## RbCaBiCl6 in P-31c
r²SCAN shifted to the HSE06 gap + spin-orbit coupling results
lowest photon energy with direct absorption coefficient α_dir ≥ 1 μm⁻¹: 4.03 eV
calculated absorption onset relative to the band gap: 0.03 eV
lowest photon energy with direct absorption coefficient α_dir ≥ 10 μm⁻¹: 4.03 eV
direct-transition absorption coefficient α(589 nm): 0.00 per μm
ideal PCE at 0.5 μm absorber thickness (direct transitions only): 0.0 %

## CaAu8In2 in C2/m
DFT-r2SCAN results
mean atoms-in-molecules (AIM) charge on Ca: 1.41 e
mean atoms-in-molecules (AIM) charge on Au: -0.39 e
mean atoms-in-molecules (AIM) charge on In: 0.84 e

## NdMoO4Cl in Pbam
DFT-r2SCAN results
hole effective mass along the a axis: 0.66 m_0

## VRh3Al2 in P4/mmm
DFT-r2SCAN results
G-modulus: 111 GPa
E-modulus: 285 GPa
Poisson's coefficient ν: 0.28
density ρ: 8.55 g/cm^3
bulk modulus: 214 GPa
universal anisotropic index: 0.59